DFT results

compound; system; functional; remark; result
clean TiN(100); "reaction C2H5O* → C2H4 + O* + H* at a full inhibitor layer of ethanol (bound by EtOH → C2H5O* + ½ H2; 6.7 per nm²), 1.78 nm² cell"; RPBE//r2SCAN+rVV10; r2SCAN+rVV10 missed its lab check on layers' densities and losses; "activation barrier 2.50 eV; reaction energy (to the adsorbed products) 1.91 eV; reaction energy (to the separated products) 0.95 eV; desorption energy of the gaseous product -0.96 eV"
bare copper(111); "Si(NCO)4 adsorbed on a full inhibitor layer of butanethiol (bound by BuSH → C4H9S* + ½ H2; 6.1 per nm²), less one molecule per cell,, 1.48 nm² cell"; r2SCAN+rVV10; not checked against measurements; molecular adsorption energy (negative if bound) -0.76 eV
amorphous MoO3 with 4.1 OH per nm² (a model of molybdenum's native oxide), carrying the product of O-H* + Ru(EtCp)2 → O-Ru(EtCp)* + EtCpH; reaction Ru(EtCp)* + H2 → RuH(EtCp)* + H* (with that H on an atom that held the fragment), 1.46 nm² cell; optB88-vdW//r2SCAN+rVV10; "not checked against measurements; one patch of a glass that a learned potential made; the reference surface relaxed to a lower form"; reaction energy (from the separated reactants to the adsorbed products) 0.00 eV
amorphous Al2O3 with 7.2 OH per nm²; "reaction O-[C4H11Si]* + MoO2Cl2 → O-MoOCl2(O[C4H11Si])* at a full inhibitor layer of butylsilane (bound by SiH3(nBu) + H* → SiC4H11* + H2; 2.7 per nm²), 1.11 nm² cell, gas at 10 Pa"; transition-state theory on ωB97M-V//r2SCAN+rVV10; "not checked against measurements; from a constrained structure, not a true saddle; one patch of a glass that a learned potential made; the product can fall back, so it assumes a further step that takes 1 s; the slab has a lower form; with estimated vibrations"; "log10 of the net rate per site in s⁻¹, ignoring competing reactions (250 °C) -4.4; log10 of the net rate per site in s⁻¹, ignoring competing reactions (400 °C) -6.6; log10 of the net rate per site in s⁻¹, ignoring competing reactions (550 °C) -8.0"
β-Si3N4(0001) (surface groups per nm²: 6.0 Si-H, 6.0 NH); reaction N-H* + Ru(tmm)(CO)3 → N-Ru(CO)3(tmm·H)* (Ru(tmm)(CO)3 = tricarbonyl(trimethylenemethane)ruthenium), 1.50 nm² cell, gas at 10 Pa; transition-state theory on r2SCAN+rVV10; "this method missed its lab check on sticking probabilities; with estimated vibrations"; "log10 of the net rate per site in s⁻¹, ignoring competing reactions (150 °C) -30.7; log10 of the net rate per site in s⁻¹, ignoring competing reactions (250 °C) -25.1; log10 of the net rate per site in s⁻¹, ignoring competing reactions (350 °C) -21.4; log10 of the net rate per site in s⁻¹, ignoring competing reactions (450 °C) -18.6"
chlorinated monoclinic HfO2(-111) slab with a terminal Cl density of 2.3 nm⁻² and a bridging Cl density of 6.9 nm⁻²; reaction Cl* + RuO4 → RuO4Cl* (bound by one of its O in the place of that Cl), 1.31 nm² cell, gas at 10 Pa; transition-state theory on rev-vdW-DF2//r2SCAN+rVV10; "this method missed its lab check on sticking probabilities; includes the strain of a crowded layer"; "Arrhenius activation energy of the reaction from the adsorbed state (250 °C) 1.13 eV; log10 of the rate constant of the reaction from the adsorbed state in s⁻¹ (250 °C) 0.1; log10 of the reverse rate constant in s⁻¹ (250 °C) 10.1; log10 of the forward rate per site in s⁻¹, ignoring the reverse reaction (250 °C) -9.1"
hydroxylated w-ZnO(0001) with 5.6 bridging OH nm⁻²; reaction O-H* + MoCl5 → O-MoCl4* + HCl, 1.08 nm² cell, gas at 10 Pa; transition-state theory on HSE06-D3(BJ)//r2SCAN+rVV10; "r2SCAN+rVV10 missed its lab check on sticking probabilities; a higher saddle may lie on the way; includes a rearrangement of the surface; the polar slab has an unscreened field; the saddle may be that of another motion; with estimated vibrations"; log10 of the rate constant of the reaction from the adsorbed state in s⁻¹ (250 °C) -3.0
clean RuO2(110); "reaction HfCl4 → HfCl3* + Cl* at a full inhibitor layer of aniline (bound by aniline → C6H6N* + H*; 1.7 per nm²), 1.18 nm² cell, gas at 10 Pa"; transition-state theory on r2SCAN+rVV10; "not checked against measurements; an unconfirmed saddle; r2SCAN+rVV10's magnetism here may be an artefact; the inhibitors move aside, over an unknown barrier; the product can fall back, so it assumes a further step that takes 1 s; with estimated vibrations"; "log10 of the net rate per site in s⁻¹, ignoring competing reactions (150 °C) -1.1; log10 of the net rate per site in s⁻¹, ignoring competing reactions (250 °C) -0.9; log10 of the net rate per site in s⁻¹, ignoring competing reactions (350 °C) -0.7"